Computed values

compound	case	functional	remark	result
amorphous SiO2 with 4.1 OH per nm²	reaction O-H* + Ru(C6H6)(chd) → O-Ru(C6H6)(chd·H)* (Ru(C6H6)(chd) = (benzene)(1,3-cyclohexadiene)ruthenium), 1.45 nm² cell, gas at 10 Pa	transition-state theory on HSE06-D3(BJ)//r2SCAN+rVV10	r2SCAN+rVV10 missed its lab check on sticking probabilities; a lower path may exist; one patch of a glass that a learned potential made; the product can fall back, so it assumes a further step that takes 1 s; the slab has a lower form	log10 of the net rate per site in s⁻¹, ignoring competing reactions (150 °C) -0.6; log10 of the net rate per site in s⁻¹, ignoring competing reactions (250 °C) -3.3; log10 of the net rate per site in s⁻¹, ignoring competing reactions (350 °C) -5.2; log10 of the net rate per site in s⁻¹, ignoring competing reactions (450 °C) -6.6
clean (110) surface of tungsten	reaction [C5H7O2]* + WCl5 → Cl* + [C5H7O2]WCl4* at a full inhibitor layer of acetylacetone (enol) (bound by Hacac → C5H7O2* + ½ H2; 2.7 per nm²), 1.48 nm² surface unit cell, gas-phase pressure of 10 Pa	transition-state theory on rev-vdW-DF2//r2SCAN+rVV10	not checked against measurements; from a constrained structure, not a true saddle; the adsorbed precursor is ionized, so this holds only at about one per cell; the product can fall back, so it assumes a further step that takes 1 s; the top may be a constrained point on the way into the layer; with estimated vibrations	log10 of the net rate per site in s⁻¹, ignoring competing reactions (250 °C) -8.4; log10 of the net rate per site in s⁻¹, ignoring competing reactions (400 °C) -9.6; log10 of the net rate per site in s⁻¹, ignoring competing reactions (550 °C) -10.3
clean (0001) surface of ruthenium	reaction Hf(OtBu)4 → Hf(OtBu)3* + OtBu* (Hf(OtBu)4 = tetrakis(tert-butoxo)hafnium) at a full inhibitor layer of butylphosphonic acid (bound by BuPO3H2 → PC4H10O3* + ½ H2; 5.7 per nm²), less one molecule per cell,, 1.57 nm² surface unit cell, gas-phase pressure of 10 Pa	transition-state theory on r2SCAN+rVV10	not checked against measurements; a surface atom is drawn up, over an unknown barrier; from a constrained structure, not a true saddle; the final products' energy is unknown; the reference layer relaxed to a lower form; with estimated vibrations	log10 of the net rate per site in s⁻¹, ignoring competing reactions (150 °C) -86.1; log10 of the net rate per site in s⁻¹, ignoring competing reactions (250 °C) -70.7; log10 of the net rate per site in s⁻¹, ignoring competing reactions (350 °C) -60.2
OH-terminated a-MoO3 (4.1 OH/nm²) as a model for molybdenum native oxide	reaction MoO2Br2 → MoO2Br* + Br*, 1.46 nm² surface unit cell, gas-phase pressure of 10 Pa	transition-state theory on r2SCAN+rVV10	this method missed its lab check on sticking probabilities; from a constrained structure, not a true saddle; one patch of a glass that a learned potential made; the product can fall back, so it assumes a further step that takes 1 s; with estimated vibrations	log10 of the net rate per site in s⁻¹, ignoring competing reactions (150 °C) -7.9; log10 of the net rate per site in s⁻¹, ignoring competing reactions (250 °C) -9.1; log10 of the net rate per site in s⁻¹, ignoring competing reactions (350 °C) -9.9; log10 of the net rate per site in s⁻¹, ignoring competing reactions (450 °C) -10.4
TiN(100) (clean surface)	reaction Ru(PhEt)(Et-chd) → Ru(PhEt)* + Et-chd* (Ru(PhEt)(Et-chd) = (1-ethyl-1,4-cyclohexadiene)(ethylbenzene)ruthenium) at a full inhibitor layer of pyridine (bound by pyridine → C5H4N* + ½ H2; 4.5 per nm²), 1.78 nm² surface unit cell, gas-phase pressure of 10 Pa	transition-state theory on optB88-vdW//r2SCAN+rVV10	not checked against measurements; a structure isn't fully relaxed; a surface atom is drawn up, over an unknown barrier; from a constrained structure, not a true saddle; its electronic state is in doubt; the final products' energy is unknown; with estimated vibrations	log10 of the net rate per site in s⁻¹, ignoring competing reactions (150 °C) -75.3; log10 of the net rate per site in s⁻¹, ignoring competing reactions (250 °C) -61.2; log10 of the net rate per site in s⁻¹, ignoring competing reactions (350 °C) -51.5
amorphous HfO2 with 6.7 OH per 100 Å² of surface	reaction HfCp(NMe2)3 → Hf(C5H5)(NMe2)2* + NMe2* (HfCp(NMe2)3 = (cyclopentadienyl)tris(dimethylamido)hafnium), 1.19 nm² surface unit cell, gas-phase pressure of 10 Pa	transition-state theory on ωB97M-V//r2SCAN+rVV10	r2SCAN+rVV10 missed its lab check on sticking probabilities; a higher saddle may lie on the way; includes a rearrangement of the surface; no saddle was found; one patch of a glass that a learned potential made; the path is probably at a poor site; the product can fall back, so it assumes a further step that takes 1 s; with estimated vibrations	log10 of the net rate per site in s⁻¹, ignoring competing reactions (150 °C) -4.2; log10 of the net rate per site in s⁻¹, ignoring competing reactions (250 °C) -5.9; log10 of the net rate per site in s⁻¹, ignoring competing reactions (350 °C) -8.2; log10 of the net rate per site in s⁻¹, ignoring competing reactions (450 °C) -9.9
a-Si3N4 slab terminated by NH2 (4.3 nm⁻²) and NH (4.3 nm⁻²)	reaction N-H* + MoCl5 → N-MoCl4* + HCl at a full inhibitor layer of butylamine (bound by BuNH2 → C4H11N*; 1.7 per nm²), 1.16 nm² surface unit cell, gas-phase pressure of 10 Pa	transition-state theory on rev-vdW-DF2//r2SCAN+rVV10	not checked against measurements; an unconfirmed saddle; its edge-sharing tetrahedra may be unusually reactive; its electronic state is in doubt; one patch of a glass that a learned potential made; the separated products may be too high; the slab has a lower form; with estimated vibrations	log10 of the net rate per site in s⁻¹, ignoring competing reactions (250 °C) 4.1; log10 of the net rate per site in s⁻¹, ignoring competing reactions (400 °C) 4.1; log10 of the net rate per site in s⁻¹, ignoring competing reactions (550 °C) 4.0
amorphous Al2O3 with 7.2 OH per nm²	reaction [C2H5S]* + MoCl5 → Cl* + [C2H5S]MoCl4 at a full inhibitor layer of ethanethiol (bound by EtSH + OH* → C2H5S* + H2O; 4.5 per nm²), 1.11 nm² cell, gas at 10 Pa	transition-state theory on optB88-vdW//r2SCAN+rVV10	not checked against measurements; from a constrained structure, not a true saddle; one patch of a glass that a learned potential made; the slab has a lower form; with estimated vibrations	log10 of the net rate per site in s⁻¹, ignoring competing reactions (250 °C) 4.1; log10 of the net rate per site in s⁻¹, ignoring competing reactions (400 °C) 3.6; log10 of the net rate per site in s⁻¹, ignoring competing reactions (550 °C) 2.6
clean (110) surface of molybdenum	reaction [C4H10O3P]* + Mo(CO)6 → [C4H10O3P]Mo(CO)5* + CO at a full inhibitor layer of butylphosphonic acid (bound by BuPO3H2 → PC4H10O3* + ½ H2; 5.9 per nm²), 1.54 nm² surface unit cell, gas-phase pressure of 10 Pa	transition-state theory on optB88-vdW//r2SCAN+rVV10	not checked against measurements; from a constrained structure, not a true saddle; its electronic state is in doubt; the final products' energy is unknown; with estimated vibrations	log10 of the net rate per site in s⁻¹, ignoring competing reactions (150 °C) -69.9; log10 of the net rate per site in s⁻¹, ignoring competing reactions (250 °C) -57.3; log10 of the net rate per site in s⁻¹, ignoring competing reactions (350 °C) -48.6
clean (111) surface of copper	reaction [C4H9O3P]H* + RuO4 → [C4H9O3P]ORuO2(OH)* at a full inhibitor layer of butylphosphonic acid (bound by BuPO3H2 → PC4H10O3* + ½ H2; 5.4 per nm²), 1.48 nm² surface unit cell, gas-phase pressure of 10 Pa	transition-state theory on optB88-vdW//r2SCAN+rVV10	not checked against measurements; the adsorbed precursor is ionized, so this holds only at about one per cell; with estimated vibrations	log10 of the net rate per site in s⁻¹, ignoring competing reactions (150 °C) -6.4; log10 of the net rate per site in s⁻¹, ignoring competing reactions (250 °C) -5.1; log10 of the net rate per site in s⁻¹, ignoring competing reactions (350 °C) -4.3
hydroxylated monoclinic ZrO2(-111) facet bearing 4.5 bridging OH groups per square nanometer	reaction Hf(NEtMe)4 → Hf(NEtMe)3* + NEtMe* (with further changes of bonds; Hf(NEtMe)4 = tetrakis(ethylmethylamido)hafnium), 1.33 nm² surface unit cell, gas-phase pressure of 10 Pa	transition-state theory on optB88-vdW//r2SCAN+rVV10	r2SCAN+rVV10 missed its lab check on sticking probabilities; a higher saddle may lie on the way; an upper limit; includes a rearrangement of the surface; no saddle was found; other bonds change too	log10 of the net rate per site in s⁻¹, ignoring competing reactions (150 °C) 4.1; log10 of the net rate per site in s⁻¹, ignoring competing reactions (250 °C) 4.1; log10 of the net rate per site in s⁻¹, ignoring competing reactions (350 °C) 4.0; log10 of the net rate per site in s⁻¹, ignoring competing reactions (450 °C) 4.0
amorphous Ta2O5 with 4.7 OH per 100 Å² of surface	reaction [C4H9O3P]H* + Hf(NMe2)4 → [C4H9O3P]Hf(NMe2)3* + HNMe2 (Hf(NMe2)4 = tetrakis(dimethylamido)hafnium) at a full inhibitor layer of butylphosphonic acid (bound by BuPO3H2 + OH* → PC4H10O3* + H2O; 4.7 per nm²), 1.27 nm² surface unit cell, gas-phase pressure of 10 Pa	transition-state theory on optB88-vdW//r2SCAN+rVV10	not checked against measurements; an unconfirmed saddle; one patch of a glass that a learned potential made; the separated products may be too high; the slab has a lower form; with estimated vibrations	log10 of the net rate per site in s⁻¹, ignoring competing reactions (150 °C) -7.0; log10 of the net rate per site in s⁻¹, ignoring competing reactions (250 °C) -6.4; log10 of the net rate per site in s⁻¹, ignoring competing reactions (350 °C) -6.0